amorphous InGaZnO4 surface bearing 6.9 OH per square nanometre, etch step *Zn + *OH + HF(g) + NH3(g) → *Zn-F + H2O(g) + NH3(g) (HF turning OH into H2O, with NH3 as the proton's relay, with its F going to Zn), simulation cell with a 1.16 nm² cross-section parallel to the surface
functional: r²SCAN+rVV10
remark: one patch of a glass that a learned potential made; the surface is metastable, as it has a lower form
equilibrium length of the newly formed Zn-F bond in the optimized product structure: 1.94 Å